Simulation summary

| compound | space group | case | method | remark | ω_max(Γ) [cm-1] |
|---|---|---|---|---|---|
| V2Ca2O7 | P-1 | biaxial ε∥ = +2%, (001) plane | PBEsol | without LO-TO splitting | 912 |